At the r²SCAN level, V$_{5}$Cr (Cmmm, no. 65) shows a mass per unit volume of 6.52 g/cm3, a decomposition energy ΔE$_{d}$ (compound minus competing phases) of 15 meV per atom, an E$_{coh}$ of 4.43 eV/atom and a DOS at E$_{F}$ of 1.26 per eV per atom.
At the r²SCAN level, Hf$_{3}$C$_{2}$N (P$\bar{3}$m1, no. 164) shows a mass per unit volume of 13.00 g/cm3, a decomposition energy ΔE$_{d}$ (compound minus competing phases) of 7 meV per atom, an E$_{coh}$ of 7.99 eV/atom and a DOS at E$_{F}$ of 0.15 per eV per atom.
At the r²SCAN level, Sc$_{2}$TeS (R3m, no. 160) shows a mass per unit volume of 4.91 g/cm3, a decomposition energy ΔE$_{d}$ (compound minus competing phases) of 41 meV per atom, an E$_{coh}$ of 5.04 eV/atom and a DOS at E$_{F}$ of 0.12 per eV per atom.
At the r²SCAN level, Sc$_{6}$In$_{2}$N (Fm$\bar{3}$m, no. 225) shows a mass per unit volume of 4.67 g/cm3, a decomposition energy ΔE$_{d}$ (compound minus competing phases) of 44 meV per atom, an E$_{coh}$ of 4.58 eV/atom and a DOS at E$_{F}$ of 0.82 per eV per atom.
According to r²SCAN, Y$_{2}$Se (R$\bar{3}$m, no. 166) has a mass per unit volume of 5.06 g/cm3, a decomposition energy ΔE$_{d}$ (compound minus competing phases) of 60 meV per atom, an E$_{coh}$ of 4.88 eV/atom and a DOS at E$_{F}$ of 0.64 per eV per atom.
According to r²SCAN, TiTa$_{5}$C$_{6}$ (C2/m, no. 12) has a mass per unit volume of 12.94 g/cm3, a decomposition energy ΔE$_{d}$ (compound minus competing phases) of 0 meV per atom, an E$_{coh}$ of 8.29 eV/atom and a DOS at E$_{F}$ of 0.31 per eV per atom.
At the r²SCAN level, MoRu$_{7}$ (P$\bar{6}$m2, no. 187) shows a mass per unit volume of 12.15 g/cm3, a decomposition energy ΔE$_{d}$ (compound minus competing phases) of -11 meV per atom, an E$_{coh}$ of 6.25 eV/atom and a DOS at E$_{F}$ of 0.75 per eV per atom.
At the r²SCAN level, LuBeGe (P$\bar{6}$m2, no. 187) shows a mass per unit volume of 8.45 g/cm3, a decomposition energy ΔE$_{d}$ (compound minus competing phases) of -77 meV per atom, an E$_{coh}$ of 4.69 eV/atom and a DOS at E$_{F}$ of 0.32 per eV per atom.
At the r²SCAN level, CsCl-type LiAg (Pm$\bar{3}$m, no. 221) shows a mass per unit volume of 6.12 g/cm3, a decomposition energy ΔE$_{d}$ (compound minus competing phases) of 8 meV per atom, an E$_{coh}$ of 2.38 eV/atom and a DOS at E$_{F}$ of 0.28 per eV per atom. As measured, it has a density of 5.99 g/cm³ (CsCl type).
At the r²SCAN level, MnSb$_{3}$ (Im$\bar{3}$, no. 204) shows a mass per unit volume of 6.26 g/cm3, a decomposition energy ΔE$_{d}$ (compound minus competing phases) of 55 meV per atom, an E$_{coh}$ of 2.78 eV/atom and a DOS at E$_{F}$ of 0.36 per eV per atom.
According to r2SCAN+rVV10, In$_{2}$GaSn (P4/mmm, no. 123) has a mass per unit volume of 7.18 g/cm3, a decomposition energy ΔE$_{d}$ (compound minus competing phases) of 103 meV per atom, an E$_{coh}$ of 2.84 eV/atom and a DOS at E$_{F}$ of 0.44 per eV per atom.
At the r²SCAN level, FePd$_{2}$ (I4$_{1}$/amd, no. 141) shows a mass per unit volume of 10.49 g/cm3, a decomposition energy ΔE$_{d}$ (compound minus competing phases) of 19 meV per atom, an E$_{coh}$ of 4.43 eV/atom and a DOS at E$_{F}$ of 0.64 per eV per atom.